Calculated properties

crystal; space group; system; functional; remark; result
B2 PdMg; -; ε_[001] = +2%, uniaxial; r²SCAN; without LO-TO splitting; highest optical phonon frequency at Γ 251 1/cm
Mn2OSe; P-4m2, tetragonal; -; GGA-PBEsol; -; "lattice constant a 3.650 Å; c 4.715 Å; mass density 5.417 g/cm³; mean nearest-neighbour (NN) spacing 2.081 Å; minimum first-shell coordination distance d_min of Se 2.474 Å; longest Se–neighbour distance in the first coordination sphere 2.474 Å"